First-principles data

Within r²SCAN+rVV10 with HSE06 band edges, monolayer MgAl2Se4 stacked on monolayer PbI2 (remark: this method failed a lab check: barrier for holes) is found to have a VBO (bottom layer relative to the top layer) of -1.44 eV. Within r²SCAN+rVV10, the cubic Co2MnGe (111)/trigonal AgScSe2 (0001) interface (remark: this method failed a lab check: work of separation) is found to have a separation work of 2.45 J/m^2.